Simulation summary

crystal; symmetry; functional; remark; result
tetragonal MgB2O4; I-4; G0W0 with the Bethe-Salpeter equation (from r2SCAN); -; "lowest direct exciton energy (G0W0+BSE) 9.84 eV; computed exciton binding energy Eb accounted for in the optical band gap 0.66 eV"
SrB2O3F2; P321; G0W0 with the Bethe-Salpeter equation (from r2SCAN); -; "lowest direct exciton energy (G0W0+BSE) 9.90 eV; computed exciton binding energy Eb accounted for in the optical band gap 0.95 eV"
palmierite-type Ba3V2O8; -; G0W0 with the Bethe-Salpeter equation (from r2SCAN); -; "lowest direct exciton energy (G0W0+BSE) 4.22 eV; computed exciton binding energy Eb accounted for in the optical band gap 2.12 eV"
triclinic C28H26O4N8S14; P-1; G0W0 with the Bethe-Salpeter equation (from r2SCAN); -; "lowest direct exciton energy (G0W0+BSE) 2.70 eV; computed exciton binding energy Eb accounted for in the optical band gap 0.85 eV; first singlet exciton binding energy using G0W0 levels 0.85 eV"
tetragonal CaBe(CO3)2; P-421m; G0W0 with the Bethe-Salpeter equation (from r2SCAN); -; "lowest direct exciton energy (G0W0+BSE) 6.33 eV; computed exciton binding energy Eb accounted for in the optical band gap 2.75 eV"
tetragonal ThNI; P4/nmm; G0W0 with the Bethe-Salpeter equation (from r2SCAN); -; "lowest direct exciton energy (G0W0+BSE) 4.14 eV; computed exciton binding energy Eb accounted for in the optical band gap 0.20 eV"
orthorhombic TlTeF5; Pnma; G0W0 with the Bethe-Salpeter equation (from r2SCAN); -; "lowest direct exciton energy (G0W0+BSE) 6.72 eV; computed exciton binding energy Eb accounted for in the optical band gap 1.30 eV"
orthorhombic BaPdO2; Cmcm; G0W0 with the Bethe-Salpeter equation (from r2SCAN); -; "lowest direct exciton energy (G0W0+BSE) 1.92 eV; first singlet exciton binding energy using G0W0 levels 0.58 eV"
tetragonal GeSiS4; I-4; G0W0 with the Bethe-Salpeter equation (from r2SCAN); -; "lowest direct exciton energy (G0W0+BSE) 3.86 eV; computed exciton binding energy Eb accounted for in the optical band gap 0.54 eV"
monoclinic TlCaF5; C2/c; G0W0 with the Bethe-Salpeter equation (from r2SCAN); -; "lowest direct exciton energy (G0W0+BSE) 5.59 eV; computed exciton binding energy Eb accounted for in the optical band gap 1.69 eV"
orthorhombic LiScGeS4; Cmcm; G0W0 with the Wannier-Mott model (from r2SCAN); with the binding by the Wannier-Mott model; lowest direct exciton energy (G0W0+BSE) 1.48 eV
triclinic AcBN2; P-1; G0W0 with the Bethe-Salpeter equation (from r2SCAN); -; lowest direct exciton energy (G0W0+BSE) 3.23 eV